Calculated properties

- a free-standing (110) film of 6 cation layers cut from tetragonal (P42/nmc) ZrO2, indexed on a 3.6 × 3.6 × 5.2 Å cell, at -1.5% biaxial strain, bare: r2SCAN+rVV10 (remark: not checked against measurements; it may have no barrier to the lower form; only metastable) d_1,2 (cation layers numbered from the surface, mean of both surfaces) 2.624 angstrom, d_2,3 (cation layers numbered from the surface, mean of both surfaces) 2.584 angstrom, d_3,4 (cation layers numbered from the surface, mean of both surfaces) 2.574 angstrom
- freestanding (111)-oriented monoclinic HfO₂ (P21/c) thin film with a thickness of 6 cation layers, adsorbate-free: r2SCAN+rVV10 (remark: not checked against measurements) d_1,2 (cation layers numbered from the surface, mean of both surfaces) 2.803 angstrom, d_2,3 (cation layers numbered from the surface, mean of both surfaces) 2.814 angstrom, d_3,4 (cation layers numbered from the surface, mean of both surfaces) 2.814 angstrom
- freestanding (1̄01)-oriented monoclinic Hf₀.₅Zr₀.₅O₂ (P21/c) thin film with a thickness of 8 cation layers, alternating Hf/Zr planes, under +3% in-plane biaxial strain, no adsorbates: r2SCAN+rVV10 (remark: not checked against measurements) d_1,2 (cation layers numbered from the surface, mean of both surfaces) 1.669 angstrom, d_2,3 (cation layers numbered from the surface, mean of both surfaces) 1.796 angstrom, d_3,4 (cation layers numbered from the surface, mean of both surfaces) 1.944 angstrom, d_4,5 (cation layers numbered from the surface, mean of both surfaces) 1.810 angstrom